Calculated properties

compound  symmetry  case  method  remark  result  experiment
HfZr2TaN4  P3m1  -1.5% biaxial strain in the (0001) plane  DFT-LDA  -  electronic DOS in a window of about ±0.4 eV centered on the Fermi energy 0.333 states/eV per atom  -
W6Cr7  R-3m  -1.5% biaxial strain in the (0001) plane  DFT (PBE)  doubtful: the average over energy may be far from the value at the Fermi level itself, and can even change the other way  electronic DOS in a window of about ±0.4 eV centered on the Fermi energy 1.046 states/eV per atom  -
Ru2CoNiSi8  R3m, no. 160  -  DFT (PBEsol)  -  electronic DOS in a window of about ±0.4 eV centered on the Fermi energy 0.347 states/eV per atom  -
rhombohedral Bi  -  -  optB86b-vdW  doubtful  electronic DOS in a window of about ±0.4 eV centered on the Fermi energy 0.190 states/eV per atom  -
Si5GeP8  Pm  -3% biaxial strain in the (010) plane  DFT (r2SCAN)  -  electronic DOS in a window of about ±0.4 eV centered on the Fermi energy 0.083 states/eV per atom  -
NbWMo2Se8  Pmm2, no. 25  biaxially strained by +3% in the (010) plane  GFN1-xTB (tight binding)  -  electronic DOS in a window of about ±0.4 eV centered on the Fermi energy 0.334 states/eV per atom; energy difference ΔE with respect to the unstrained lattice 16.25 meV/atom; average in-plane stress (σ_xx + σ_yy)/2 (tensile > 0) 4.193 GPa  -
NaMg14Nb  P-6m2  -  DFT (PBE)  -  electronic DOS in a window of about ±0.4 eV centered on the Fermi energy 0.544 states/eV per atom  -
Hf4AlGa  I422  -  DFT (PBE)  -  electronic DOS in a window of about ±0.4 eV centered on the Fermi energy 0.967 states/eV per atom  -
GaAl5N3As3  P3m1, no. 156  -  revPBE+D3(BJ)  -  electronic DOS in a window of about ±0.4 eV centered on the Fermi energy 0.103 states/eV per atom  -
FePt  R-3m, no. 166  ferromagnetic configuration  DFT (r2SCAN)  -  electronic DOS in a window of about ±0.4 eV centered on the Fermi energy 0.741 states/eV per atom; spin polarisation in the vicinity of the Fermi level -58.32 %; largest on-site spin moment 3.099 μB  FePt (chemically ordered): ordered moment 2.8 μB (for Fe, neutron diffraction)
AlB5N3P3  Amm2, no. 38  external pressure of 3 GPa  GFN1-xTB (tight binding)  -  electronic DOS in a window of about ±0.4 eV centered on the Fermi energy 0.236 states/eV per atom  -
CrTi2TaC4  Cmmm, no. 65  uniaxially strained by +2% along [001]  DFT (PBE)  -  electronic DOS in a window of about ±0.4 eV centered on the Fermi energy 0.313 states/eV per atom; largest on-site spin moment 1.569 μB; energy difference ΔE with respect to the unstrained lattice 5.360 meV/atom; σ_uniaxial (tensile > 0) 8.966 GPa  -